When the iron titanium oxide Fe₈Ti₃O₁₈ [C2/m] is calculated with r2SCAN+U, the maximum local magnetic moment is 3.94 μB, the saturation magnetization is 0.00 T and the E(lowest non-FM order) − E(FM) is -185 meV per magnetic atom.